InAl4N5 (I-4) by PBEsol => V/N 11.3 Å³ per atom
BaMgZn2Al2 intermetallic (No. 164) by WC => V/N 22.3 Å³ per atom